First-principles data

compound  space group  theory  D$_{calc}$ [g/cm3]  energy above the lowest-energy combination of other phases [meV per atom]  atomization energy per atom [eV atom⁻¹]  density of states at the Fermi level [per eV per atom]
NiCo$_{2}$Ti$_{11}$C$_{11}$  No. 123  r²SCAN  5.36  47  6.79  0.28